Task: estimate the DFT (r2SCAN) result for monoclinic CaNb₂Se₆ (C2/m, No. 12).
Answer: density 4.586 g/cm³, mean distance to the nearest neighbour 2.491 Å, lattice constant a 12.55 Å, lattice constant b 4.838 Å, lattice constant c 9.235 Å and β of the conventional cell 115.4 °

Task: estimate the DFT (r2SCAN) result for triclinic Hg₂SnGeBi₃P (P1, No. 1).
Answer: density 7.987 g/cm³, mean distance to the nearest neighbour 2.597 Å, lattice constant a 6.411 Å, lattice constant b 6.604 Å, lattice constant c 7.537 Å and mean distance from the Bi site to its 4 nearest neighbours 2.958 Å

Task: estimate the DFT (r2SCAN) result for Zn6Te5O (I222).
Answer: density 6.279 g/cm³, mean distance to the nearest neighbour 2.423 Å, lattice constant a 4.262 Å, lattice constant b 7.040 Å, lattice constant c 18.44 Å and mean distance from the O site to its 4 nearest neighbours 2.100 Å

Q: What does DFT (r2SCAN) give for tetragonal Mo₃Au₂ (I4/mmm, No. 139)?
A: The density is 13.79 g/cm³, the mean distance to the nearest neighbour is 2.706 Å, the lattice constant a is 3.344 Å, the lattice constant c is 14.69 Å and the mean distance from the Mo site to its 14 nearest neighbours is 2.938 Å.